DFT results

Th2S3-type Ti2O3 (No. 62) by HISS → calculated largest gap near E_F 1.169 eV, calculated highest occupied to lowest unoccupied eigenvalue gap 1.169 eV; vs measured: Ti2O3 (corundum): band gap = 0.1 eV (approximate, low-temperature semiconducting phase)
Cd2HgTe3 (Cc), (010) surface, 20.7 Å film by r2SCAN → E_surf 0.21 J/m^2